- InP (F-43m) with Y replacing 3.12% of the In atoms (6.1×10²⁰ cm⁻³), periodic array of neutral dopants, at the undoped r2SCAN+rVV10 lattice, no spin-orbit coupling: HSE06 on r2SCAN geometries (remark: not checked against measurements) scattering potential of the dopant for conduction electrons (product of cell volume and r.m.s. matrix element, wave vector change 0.93 Å⁻¹, 0.90 eV from the band edge) 88 eV Å³
- Si-O bond-breaking step in wet etching of SiO<sub>2</sub> (modeled by the Si(OH)<sub>2</sub>F-OSiH<sub>3</sub> cluster) by liquid water, 4 further explicit waters, in pure water, associative path: ωB97M-V/C-PCM//B3LYP-D4 (remark: this method missed its lab check) G<sub>rel</sub> of the reactant complex (RC) at 25 °C, with the infinitely separated reactants set to zero 10.6 kJ/mol, free energy of the Si–O bond-forming transition state TS1 relative to the isolated reactants at 25 °C 45.7 kJ/mol, Gibbs free energy at 25 °C of adduct intermediate Int1 referenced to the infinitely separated reactants 37.2 kJ/mol, ΔG(separated reactants → adduct Int2) at 25 °C 58.1 kJ/mol, Gibbs free energy of TS3 (H transfer) relative to the separated reactants at 25 °C 63.0 kJ/mol, G<sub>rel</sub> of the 3rd intermediate (adduct, T = 25 °C, zero at isolated reactants) 55.7 kJ/mol